DFT results

At the PBEsol + non-self-consistent spin-orbit coupling on rescaled r2SCAN geometries level, a free-standing 3.02 nm thick (111) film of W (Im-3m) (33 atomic layers, 300 K, current along [1-21]) (remark: not checked against measurements) shows a ballistic conductance per unit width of 14.5 G₀/nm, a ballistic conductance per unit cross-sectional area of 0.373 ×10¹⁵ S/m², a ballistic conductance per area normalized to the bulk value of 0.435 and a CRTA conductivity divided by the bulk value at identical τ of 0.210.